{"compound": "molybdenum tungsten selenide (Mo3WSe12)", "space_group": "R-3, No. 148", "method": "r²SCAN", "formation enthalpy [eV per atom]": -0.29}
{"compound": "AlIn3As2Sb2", "space_group": "Cmm2, No. 35", "method": "GGA-PBEsol", "formation enthalpy [eV per atom]": -0.14}